Calculations on Ir8As23S [Pm] with DFT (r2SCAN) yield an atomic volume of 19.3 Å³ per atom. With r2SCAN+rVV10, we obtain for Mn2B3 [Cmcm] an atomic volume of 7.9 Å³ per atom. With DFT (r2SCAN), we obtain for InNbO3 [Fd-3m] an atomic volume of 14.8 Å³ per atom. With r2SCAN+rVV10, we obtain for Na2MgBr4 [Cmmm] an atomic volume of 27.6 Å³ per atom.